DFT results

When the H(i)–V(Si) center in 3C-SiC (3C polytype, charge 0, spin 3/2, about C3v symmetry, nucleus: C with 1 H at 1.10 Å and 3 Si at 1.87 Å, 3.34 Å from the atom with the most spin) is calculated with r2SCAN on HSE06 geometries (remark: a state with opposed spins is lower; not HSE06's ground state; in a test radical the isotropic part was over 25% off the all-electron value), the A_iso(¹³C) is 6.52 MHz and the axial component b of the carbon-13 hyperfine tensor (A∥ = a + 2b) is 1.97 MHz.